DFT results

Al₇BN₈ in Cm, Al-site Fe, atomically ordered alloy, substitution at the 4b Wyckoff site, 4 neighbouring N atoms, average site–N distance 1.90 Å | DFT-HSE06 | distance from the Fe atom to its nearest neighbour, N (charge -2) 2.01 Å | displacement of the Fe atom from the lattice site (charge -2) 0.34 Å